Simulation summary

crystal  symmetry  functional  volume [Å³/atom]
Nb₅AlSb₂  I4/mcm  r2SCAN  18
Ca₆AgZn₂  Immm  r2SCAN  31
MgV4O8  C2  r²SCAN+U  11
OsGe₂  C2/m  r2SCAN  16
NbFePd₁₄  P4/mmm  r2SCAN  15
SrFe₂O(BO₃)₂  R32  r²SCAN+U  15
Cu6Au3Ge  P21/m  r2SCAN  14
Hf₃TaMn₈  P1  r2SCAN  15
Nb₆P₂N  C2/m  r2SCAN  15
Ca₂CuP  Amm2  r2SCAN  22
La₂Mg₄CuAu  Amm2  r2SCAN  24
CsTl₂Bi  Pmmn  r²SCAN+rVV10  39